Calculated properties

AgIn (No. 164) / r²SCAN / density of electronic states g(E) within roughly 0.2 eV on either side of the Fermi level: 0.320 states/eV per atom / average Fermi velocity: 10.81 10⁵ m/s